First-principles data

Within WC, Bi$_\text{Ge}$ in stannite CZGS (1 of 4 replaced) (remark: doubtful: it includes the strain energy of another functional's geometry) is found to have a substitution energy E$_{sub}$ of 1.31 eV.

Hg$_\text{Al}$ in AlAs$_3$Ga$_3$P [Pc] (1 of 4 replaced) was studied in WC (remark: doubtful: it includes the strain energy of another functional's geometry), where its substitution energy E$_{sub}$ equals 1.32 eV.

Within mBEEF, Mg substituting for Ag (4-fold site) in Ag6GeSO8 [I41/amd] (1 in 12) (remark: doubtful: it includes the strain energy of another functional's geometry) is found to have a substitution energy E$_{sub}$ of -4.03 eV.

Cu$_\text{Cr}$ (site 1 of 2) in chrome carbide [Cmcm] (1 of 18 replaced) was studied in r2SCAN, where its substitution energy E$_{sub}$ equals 1.86 eV.

Ge$_\text{Ga}$ (next to 1 Ga, 1 S and 2 Te) in a sheet of Ga$_2$STe (1 of 16 replaced) was studied in r2SCAN (remark: doubtful), where its substitution energy E$_{sub}$ equals 1.66 eV.

Within PBEsol, Br$_\text{I}$ (next to 3 Cs, 1 In and 2 Rb) in Cs$_2$I$_4$InRb [P2/m] (1 of 16 replaced) is found to have a substitution energy E$_{sub}$ of -0.37 eV.

Within MS-PBEl, Zn$_\text{Li}$ in lithium triniobate [P2$_1$/m] (1 of 4 replaced) (remark: doubtful: it includes the strain energy of another functional's geometry) is found to have a substitution energy E$_{sub}$ of 2.81 eV.

Within PBEsol, Zn$_\text{Ge}$ in Fe$_3$Ge [Pm-3m] (1 of 8 replaced) is found to have a substitution energy E$_{sub}$ of 0.34 eV.

Within r2SCAN, Cu$_\text{Rh}$ in CaGe$_2$Rh [C2/m] (1 of 8 replaced) is found to have a substitution energy E$_{sub}$ of 1.05 eV.

Cl$_\text{O}$ (site 2 of 4) in mcbirneyite (copper(II) orthovanadate) (1 of 16 replaced) was studied in PBEsol, where its substitution energy E$_{sub}$ equals 1.52 eV.

S substituting for Sb (site 2 of 2) in Ga2PSb [P3m1] (1 in 8) was studied in PBEsol (remark: doubtful), where its substitution energy E$_{sub}$ equals -0.50 eV.

Within PET-OMat-S (machine-learned potential), Te$_\text{Se}$ (site 2 of 4) in Cd$_5$MgSe$_6$ [R3] (1 of 12 replaced) is found to have a substitution energy E$_{sub}$ of 0.45 eV.